GGA-PBEsol run on trigonal ordered In0.5Al1.5NAs (P3m1), +1% (11-20) biaxial strain, out-of-plane dimension fixed (remark: doubtful) finished: electron-phonon resistivity at 300 K = 57.5 uOhm cm
GGA-PBEsol run on Ta2Ru2RhCo3 (C2/m) finished: electron-phonon resistivity at 300 K = 18.2 uOhm cm
GGA-PBEsol run on orthorhombic NbRu4Al3 (Pmmm) finished: electron-phonon resistivity at 300 K = 13.0 uOhm cm
GGA-PBEsol run on orthorhombic RuRh (Pmma) finished: electron-phonon resistivity at 300 K = 9.7 uOhm cm
GGA-PBEsol run on VPtAl2 (P4/mmm) finished: electron-phonon resistivity at 300 K = 16.0 uOhm cm
r2SCAN meta-GGA run on Mg2TiGa (P4/mmm) finished: electron-phonon resistivity at 300 K = 19.2 uOhm cm
r2SCAN meta-GGA run on hexagonal SrPtZn (P63/mmc), same cell size and shape as BaPtZn finished: electron-phonon resistivity at 300 K = 11.9 uOhm cm
GGA-PBEsol run on tetragonal NbRhIr2 (P4/mmm), same cell size and shape as NbRhCo2 finished: electron-phonon resistivity at 300 K = 3.9 uOhm cm